Relaxed structures from a DFT study of interstitial Zn at the Ga core of the Lomer edge dislocation in GaP (F-43m)

They can include metastable forms and reference structures, such as a clean host or a free molecule. Learned potentials proposed many of the starting structures, and made any amorphous part.

The defect in the dipole's cell (Ga280P280Zn), relaxed in r2SCAN:
561
Lattice="19.1433 -19.3605 -1.9294 19.1434 19.3605 1.9258 0 0 15.4207" pbc="T T T"
Ga 19.169 -17.301 -0.001
P 17.365 -15.868 -0.002
P 21.184 -15.92 -0.002
Ga 19.656 -11.771 -0.002
Ga 23.493 -11.802 -0.001
Ga 15.908 -11.671 -0.001
Ga 12.146 -11.507 -0.001
P 21.592 -10.388 -0.002
P 25.486 -10.447 0.003
P 10.207 -10.255 -0.001
P 14.077 -10.261 -0.001
P 17.819 -10.336 -0.001
Ga 8.291 -6.419 0.001
Ga 12.124 -6.418 0.001
Ga 15.876 -6.312 0
Ga 19.597 -6.226 0
Ga 23.448 -6.205 -0.003
Ga 27.379 -6.127 -0.002
Ga 31.321 -6.125 -0.002
P 10.207 -5.17 0.008
P 6.458 -5.026 0.002
P 13.958 -5.026 0.001
P 17.664 -4.846 0.002
P 21.468 -4.825 -0.002
P 25.355 -4.771 -0.003
P 33.345 -4.77 -0.003
P 29.35 -4.655 -0.002
Ga 8.997 -1.174 0.013
Ga 11.418 -1.174 0.013
Ga 5.31 -0.8 0.007
Ga 15.106 -0.801 0.006
Ga 1.465 -0.714 0.001
Ga 18.949 -0.714 -0.001
Ga 22.832 -0.671 -0.002
Ga 35.869 -0.67 -0.003
Ga 26.779 -0.576 -0.003
Ga 31.919 -0.576 -0.003
P 18.787 -18.647 1.926
Ga 21.398 -14.552 1.925
Ga 17.584 -14.508 1.926
P 23.407 -13.201 1.925
P 19.543 -13.14 1.925
P 15.836 -12.995 1.926
Ga 10.207 -8.965 1.927
Ga 14.07 -8.97 1.927
Ga 17.824 -8.997 1.927
Ga 21.599 -8.998 1.926
Ga 25.476 -9.013 1.925
Ga 29.35 -9.034 1.925
P 8.272 -7.707 1.928
P 12.143 -7.707 1.928
P 15.947 -7.626 1.927
P 19.691 -7.593 1.927
P 23.524 -7.604 1.925
P 27.417 -7.562 1.925
Ga 10.207 -3.881 1.93
Ga 6.575 -3.714 1.927
Ga 13.84 -3.714 1.927
Ga 17.472 -3.488 1.928
Ga 21.286 -3.451 1.926
Ga 25.223 -3.373 1.925
Ga 33.477 -3.373 1.925
Ga 29.349 -3.223 1.925
P 8.452 -2.427 1.929
P 11.963 -2.428 1.929
P 4.91 -2.134 1.932
P 15.505 -2.135 1.931
P 19.286 -2.064 1.926
P 23.146 -2.033 1.926
P 35.556 -2.032 1.924
P 27.151 -1.927 1.925
P 31.549 -1.927 1.925
Ga 7.866 1.839 1.933
Ga 12.549 1.839 1.933
Ga 3.887 2.015 1.928
Ga 16.527 2.015 1.926
Ga 20.387 2.059 1.926
Ga 24.172 2.119 1.926
Ga 34.527 2.119 1.924
Ga 27.7 2.574 1.925
Ga 31 2.574 1.925
P 10.207 2.984 1.926
P 5.991 3.332 1.927
P 14.422 3.332 1.927
P 18.374 3.441 1.926
P 22.191 3.493 1.926
P 25.757 3.77 1.925
P 32.943 3.771 1.925
P 29.35 4.12 1.925
Ga 8.259 7.424 1.929
Ga 12.154 7.423 1.928
Ga 16.064 7.558 1.927
Ga 19.902 7.589 1.926
Ga 23.649 7.69 1.925
Ga 27.412 7.853 1.925
P 10.207 8.883 1.927
P 14.07 8.913 1.931
P 17.965 8.972 1.927
P 21.738 9.024 1.926
P 25.48 9.099 1.925
Ga 23.683 13.049 1.927
Ga 19.961 13.136 1.927
Ga 16.109 13.155 1.926
P 18.089 14.535 1.926
P 21.895 14.515 1.929
P 25.487 -10.447 3.847
Ga 19.169 -17.301 3.853
P 17.365 -15.868 3.853
P 21.184 -15.92 3.853
Ga 19.657 -11.772 3.853
Ga 23.494 -11.803 3.852
Ga 15.909 -11.672 3.854
Ga 12.146 -11.507 3.854
P 21.593 -10.389 3.852
P 10.207 -10.255 3.854
P 14.078 -10.263 3.854
P 17.82 -10.338 3.853
Ga 8.294 -6.415 3.855
Ga 12.121 -6.415 3.854
Ga 15.872 -6.309 3.854
Ga 19.596 -6.225 3.853
Ga 23.447 -6.205 3.853
Ga 27.379 -6.127 3.852
Ga 31.321 -6.125 3.852
P 10.207 -5.163 3.854
P 6.46 -5.023 3.855
P 13.954 -5.023 3.854
P 17.662 -4.846 3.853
P 21.467 -4.824 3.854
P 25.355 -4.771 3.853
P 33.346 -4.77 3.853
P 29.35 -4.655 3.852
Ga 8.997 -1.183 3.854
Ga 11.418 -1.183 3.854
Ga 5.321 -0.79 3.855
Ga 15.094 -0.79 3.854
Ga 1.468 -0.713 3.855
Ga 18.946 -0.714 3.853
Ga 22.831 -0.671 3.853
Ga 35.87 -0.669 3.852
Ga 26.779 -0.576 3.853
Ga 31.919 -0.576 3.852
P 7.422 0.516 3.855
P 12.992 0.516 3.854
P 3.518 0.667 3.855
P 16.896 0.669 3.853
P 20.771 0.713 3.853
P 24.655 0.786 3.853
P 34.045 0.787 3.852
P 28.229 1.294 3.853
P 30.47 1.294 3.853
Ga 10.207 4.451 3.854
Ga 6.155 4.719 3.854
Ga 14.26 4.718 3.854
Ga 18.16 4.809 3.854
Ga 21.973 4.852 3.853
Ga 25.658 5.092 3.852
Ga 33.042 5.092 3.852
Ga 29.35 5.366 3.852
P 8.248 5.973 3.854
P 12.167 5.973 3.854
P 16.151 6.16 3.854
P 20.014 6.221 3.854
P 23.721 6.365 3.853
P 27.417 6.571 3.853
P 31.283 6.572 3.852
Ga 14.079 10.347 3.854
Ga 17.959 10.362 3.854
Ga 21.734 10.363 3.854
Ga 25.488 10.391 3.853
P 23.611 11.735 3.854
P 12.14 11.8 3.854
P 16.032 11.755 3.854
P 19.867 11.768 3.854
Ga 18.271 15.909 3.854
Ga 22.087 15.873 3.856
P 20.272 17.296 3.854
P 18.785 -18.647 5.781
Ga 21.394 -14.552 5.78
Ga 17.582 -14.508 5.781
P 23.401 -13.2 5.779
P 19.54 -13.139 5.781
P 15.835 -12.995 5.782
Ga 10.207 -8.965 5.782
Ga 14.07 -8.97 5.781
Ga 17.825 -8.998 5.78
Ga 21.601 -9 5.78
Ga 25.483 -9.022 5.778
Ga 29.35 -9.034 5.778
P 8.271 -7.707 5.781
P 12.143 -7.707 5.78
P 15.948 -7.627 5.78
P 19.693 -7.594 5.78
P 23.53 -7.611 5.779
P 27.417 -7.563 5.78
Ga 10.207 -3.881 5.779
Ga 6.575 -3.714 5.782
Ga 13.84 -3.714 5.781
Ga 17.472 -3.488 5.779
Ga 21.285 -3.451 5.781
Ga 25.223 -3.373 5.78
Ga 33.477 -3.372 5.78
Ga 29.349 -3.224 5.78
P 8.452 -2.427 5.78
P 11.963 -2.428 5.78
P 4.911 -2.134 5.778
P 15.505 -2.135 5.776
P 19.285 -2.064 5.781
P 23.145 -2.033 5.781
P 35.556 -2.032 5.779
P 27.15 -1.927 5.78
P 31.549 -1.927 5.78
Ga 7.866 1.839 5.776
Ga 12.549 1.839 5.776
Ga 3.887 2.015 5.782
Ga 16.527 2.015 5.781
Ga 20.388 2.059 5.78
Ga 24.173 2.119 5.781
Ga 34.527 2.119 5.779
Ga 27.7 2.574 5.78
Ga 31 2.574 5.78
P 10.207 2.984 5.782
P 5.991 3.332 5.782
P 14.423 3.332 5.782
P 18.374 3.441 5.781
P 22.192 3.492 5.781
P 25.757 3.771 5.78
P 32.943 3.771 5.78
P 29.35 4.12 5.78
Ga 8.259 7.424 5.78
Ga 12.154 7.423 5.78
Ga 16.063 7.558 5.78
Ga 19.901 7.589 5.781
Ga 23.648 7.689 5.78
Ga 27.412 7.853 5.78
P 10.207 8.883 5.781
P 14.07 8.913 5.777
P 17.965 8.972 5.781
P 21.737 9.024 5.781
P 25.48 9.098 5.78
Ga 19.962 13.136 5.781
Ga 23.686 13.051 5.781
Ga 16.109 13.155 5.782
P 18.089 14.535 5.782
P 21.897 14.516 5.781
Ga 19.164 -17.302 7.708
P 17.362 -15.867 7.709
P 21.176 -15.919 7.708
Ga 19.656 -11.771 7.708
Ga 23.493 -11.804 7.707
Ga 15.908 -11.67 7.709
Ga 12.146 -11.507 7.709
P 25.489 -10.453 7.707
P 21.593 -10.389 7.708
P 10.207 -10.255 7.709
P 14.077 -10.261 7.709
P 17.82 -10.337 7.709
Ga 8.291 -6.419 7.708
Ga 12.124 -6.418 7.707
Ga 15.876 -6.312 7.707
Ga 19.598 -6.226 7.707
Ga 23.45 -6.208 7.707
Ga 27.379 -6.128 7.708
Ga 31.321 -6.127 7.707
P 10.207 -5.17 7.701
P 6.458 -5.026 7.707
P 13.958 -5.026 7.706
P 17.664 -4.847 7.705
P 21.47 -4.827 7.708
P 25.356 -4.771 7.707
P 33.345 -4.771 7.707
P 29.35 -4.657 7.707
Ga 8.997 -1.173 7.696
Ga 11.418 -1.174 7.696
Ga 5.31 -0.8 7.703
Ga 15.106 -0.801 7.702
Ga 1.465 -0.714 7.71
Ga 18.948 -0.714 7.708
Ga 22.832 -0.671 7.708
Ga 35.869 -0.67 7.707
Ga 26.779 -0.576 7.708
Ga 31.919 -0.576 7.707
P 7.407 0.508 7.696
P 13.008 0.507 7.695
P 3.514 0.666 7.709
P 16.899 0.668 7.708
P 20.772 0.713 7.708
P 24.656 0.786 7.709
P 34.044 0.787 7.707
P 28.229 1.294 7.708
P 30.47 1.294 7.708
Ga 10.205 4.464 7.722
Ga 6.15 4.727 7.703
Ga 14.264 4.727 7.702
Ga 18.164 4.809 7.708
Ga 21.975 4.852 7.709
Ga 25.659 5.092 7.708
Ga 33.041 5.092 7.708
Ga 29.35 5.367 7.708
P 8.235 5.986 7.703
P 12.178 5.985 7.703
P 16.156 6.161 7.708
P 20.017 6.222 7.709
P 23.722 6.366 7.708
P 27.417 6.572 7.708
P 31.283 6.572 7.708
Ga 14.074 10.338 7.708
Ga 17.957 10.36 7.708
Ga 21.733 10.363 7.708
Ga 25.488 10.391 7.707
P 16.028 11.749 7.709
P 23.61 11.735 7.707
P 12.14 11.798 7.709
P 19.865 11.767 7.708
Ga 18.271 15.909 7.709
Ga 22.086 15.873 7.707
P 20.272 17.296 7.708
P 18.783 -18.648 9.636
Ga 21.395 -14.553 9.636
Ga 17.583 -14.507 9.636
P 23.404 -13.2 9.636
P 19.542 -13.139 9.636
P 15.835 -12.995 9.637
Ga 10.207 -8.965 9.637
Ga 14.07 -8.969 9.637
Ga 17.825 -8.997 9.637
Ga 21.6 -8.999 9.636
Ga 25.482 -9.023 9.635
Ga 29.35 -9.034 9.635
P 8.272 -7.705 9.637
P 12.142 -7.705 9.637
P 15.947 -7.625 9.636
P 19.692 -7.593 9.636
P 23.529 -7.611 9.635
P 27.417 -7.563 9.635
Ga 10.208 -3.899 9.628
Ga 6.565 -3.72 9.635
Ga 13.853 -3.721 9.634
Ga 17.477 -3.493 9.632
Ga 21.288 -3.453 9.635
Ga 25.224 -3.374 9.635
Ga 33.477 -3.373 9.635
Ga 29.35 -3.225 9.635
P 8.453 -2.442 9.609
P 11.964 -2.443 9.608
P 4.904 -2.138 9.632
P 15.513 -2.138 9.631
P 19.288 -2.066 9.635
P 23.147 -2.033 9.636
P 35.555 -2.033 9.634
P 27.152 -1.928 9.635
P 31.548 -1.928 9.635
Ga 7.814 1.835 9.608
Ga 12.6 1.835 9.605
Ga 3.873 2.012 9.637
Ga 16.539 2.014 9.636
Ga 20.391 2.058 9.636
Ga 24.174 2.119 9.636
Ga 34.526 2.119 9.634
Ga 27.7 2.574 9.635
Ga 31 2.574 9.635
P 5.969 3.341 9.635
P 14.443 3.342 9.635
P 18.38 3.442 9.636
P 22.194 3.493 9.637
P 25.757 3.771 9.635
P 32.942 3.771 9.635
P 29.35 4.12 9.635
Ga 8.263 7.423 9.632
Ga 12.15 7.422 9.632
Ga 16.063 7.557 9.636
Ga 19.901 7.589 9.636
Ga 23.649 7.69 9.636
Ga 27.411 7.854 9.636
P 10.207 8.883 9.636
P 14.067 8.907 9.636
P 17.964 8.972 9.637
P 21.738 9.024 9.636
P 25.48 9.099 9.636
Ga 23.683 13.049 9.634
Ga 19.96 13.135 9.635
Ga 16.107 13.152 9.636
P 18.088 14.533 9.636
P 21.895 14.515 9.633
P 10.206 2.93 9.662
Ga 19.164 -17.302 11.564
P 17.362 -15.868 11.564
P 21.176 -15.919 11.564
Ga 19.656 -11.772 11.564
Ga 23.493 -11.804 11.564
Ga 15.908 -11.671 11.564
Ga 12.146 -11.507 11.564
P 25.489 -10.453 11.564
P 21.593 -10.389 11.563
P 10.207 -10.255 11.565
P 14.077 -10.261 11.564
P 17.82 -10.337 11.564
Ga 8.293 -6.417 11.565
Ga 12.122 -6.417 11.564
Ga 15.875 -6.311 11.564
Ga 19.597 -6.225 11.564
Ga 23.45 -6.208 11.563
Ga 27.379 -6.127 11.563
Ga 31.321 -6.127 11.563
P 10.207 -5.162 11.565
P 6.459 -5.024 11.565
P 13.956 -5.024 11.564
P 17.662 -4.844 11.564
P 21.469 -4.826 11.564
P 25.355 -4.771 11.563
P 33.345 -4.771 11.563
P 29.35 -4.657 11.563
Ga 8.944 -1.267 11.565
Ga 11.475 -1.27 11.564
Ga 5.289 -0.814 11.565
Ga 15.128 -0.815 11.564
Ga 1.462 -0.717 11.566
Ga 18.95 -0.717 11.563
Ga 22.833 -0.671 11.564
Ga 35.867 -0.67 11.562
Ga 26.78 -0.576 11.563
Ga 31.918 -0.576 11.563
P 7.418 0.513 11.565
P 12.997 0.514 11.564
P 3.508 0.667 11.566
P 16.907 0.67 11.563
P 20.773 0.712 11.563
P 24.657 0.786 11.563
P 34.043 0.786 11.562
Zn 10.213 1.118 11.564
P 28.229 1.294 11.563
P 30.469 1.294 11.563
Ga 10.205 4.462 11.565
Ga 6.153 4.722 11.565
Ga 14.26 4.722 11.565
Ga 18.161 4.808 11.564
Ga 21.974 4.853 11.564
Ga 25.658 5.092 11.563
Ga 33.042 5.093 11.563
Ga 29.35 5.367 11.563
P 8.246 5.979 11.565
P 12.166 5.978 11.565
P 16.152 6.161 11.564
P 20.015 6.222 11.564
P 23.721 6.366 11.563
P 27.417 6.572 11.563
P 31.283 6.572 11.563
Ga 14.074 10.337 11.564
Ga 17.957 10.361 11.564
Ga 21.733 10.364 11.564
Ga 25.488 10.392 11.563
P 16.028 11.749 11.564
P 23.61 11.736 11.563
P 12.14 11.798 11.564
P 19.866 11.768 11.564
Ga 18.27 15.907 11.564
Ga 22.082 15.869 11.561
P 20.27 17.295 11.563
P 18.785 -18.647 13.492
Ga 21.393 -14.552 13.492
Ga 17.582 -14.508 13.491
P 23.4 -13.199 13.492
P 19.54 -13.139 13.492
P 15.835 -12.995 13.492
Ga 10.207 -8.965 13.492
Ga 14.07 -8.969 13.492
Ga 17.825 -8.997 13.492
Ga 21.6 -8.999 13.491
Ga 25.483 -9.022 13.493
Ga 29.35 -9.034 13.492
P 8.272 -7.705 13.493
P 12.142 -7.705 13.492
P 15.947 -7.625 13.492
P 19.692 -7.592 13.492
P 23.529 -7.611 13.491
P 27.417 -7.563 13.491
Ga 10.208 -3.899 13.502
Ga 6.565 -3.72 13.495
Ga 13.852 -3.721 13.495
Ga 17.476 -3.492 13.495
Ga 21.286 -3.451 13.491
Ga 25.223 -3.373 13.491
Ga 33.477 -3.372 13.49
Ga 29.349 -3.224 13.491
P 8.453 -2.442 13.521
P 11.964 -2.443 13.521
P 4.904 -2.137 13.498
P 15.513 -2.138 13.498
P 19.287 -2.065 13.492
P 23.146 -2.033 13.491
P 35.555 -2.032 13.49
P 27.151 -1.927 13.49
P 31.549 -1.927 13.49
Ga 7.814 1.835 13.523
Ga 12.6 1.835 13.523
Ga 3.873 2.012 13.494
Ga 16.54 2.013 13.491
Ga 20.392 2.058 13.492
Ga 24.175 2.119 13.491
Ga 34.525 2.119 13.49
Ga 27.7 2.574 13.49
Ga 31 2.574 13.49
P 10.206 2.93 13.467
P 5.969 3.341 13.495
P 14.444 3.341 13.494
P 18.381 3.442 13.492
P 22.194 3.493 13.491
P 25.758 3.771 13.491
P 32.942 3.771 13.49
P 29.35 4.12 13.49
Ga 8.263 7.423 13.498
Ga 12.15 7.422 13.497
Ga 16.063 7.557 13.493
Ga 19.901 7.589 13.492
Ga 23.649 7.69 13.491
Ga 27.411 7.853 13.491
P 10.207 8.883 13.493
P 14.068 8.907 13.493
P 17.964 8.972 13.492
P 21.737 9.024 13.491
P 25.48 9.099 13.491
Ga 19.961 13.136 13.491
Ga 23.683 13.05 13.491
Ga 16.107 13.152 13.492
P 18.088 14.534 13.492
P 21.896 14.517 13.491
P 7.407 0.507 15.434
P 13.008 0.507 15.434
P 3.514 0.666 15.422
P 16.899 0.667 15.42
P 20.772 0.713 15.419
P 24.656 0.786 15.419
P 34.044 0.786 15.417
P 28.229 1.294 15.418
P 30.47 1.294 15.418
Ga 10.206 4.464 15.407
Ga 6.149 4.727 15.427
Ga 14.264 4.727 15.427
Ga 18.164 4.809 15.42
Ga 21.975 4.853 15.419
Ga 25.659 5.092 15.418
Ga 33.041 5.092 15.418
Ga 29.35 5.366 15.418
P 8.235 5.986 15.426
P 12.178 5.985 15.426
P 16.156 6.161 15.421
P 20.017 6.222 15.419
P 23.722 6.366 15.418
P 27.417 6.572 15.418
P 31.283 6.572 15.418
Ga 14.074 10.338 15.421
Ga 17.958 10.361 15.42
Ga 21.733 10.364 15.419
Ga 25.488 10.392 15.418
P 16.028 11.75 15.42
P 23.61 11.736 15.419
P 12.14 11.798 15.42
P 19.866 11.769 15.419
Ga 18.27 15.908 15.419
Ga 22.082 15.869 15.422
P 20.27 17.295 15.42
